{"formula": "gas-phase oxidative addition Ir(MeCp) + CH3CH2I → Ir(C2H5)(MeCp)I", "xc": "ωB97X-D3(BJ)", "MBO(C···I) for the cleaved bond in the product": 0.00, "Ir-I Mayer BO (bond formed, product)": 0.79}